Computed values

At the optB88-vdW level, a sheet of monoclinic Bi₂Sb₂S₃Te₃ [C2/m] (2 ML) shows a calculated lowest direct bandgap of 0.591 eV.

According to HSE06@PBE, aluminum nitride has a calculated lowest direct bandgap of 5.376 eV. Experimentally, AlN (P63mc) has a band gap of 6.1 eV.